Calculated properties

Calculations on the point defect Cd_Sc (15-fold site) in Sc5Si3 (P6_3/mcm) (1-in-20 replacement) with LDA yield a density of states within about 0.4 eV of the Fermi level of 0.691 states/eV per atom.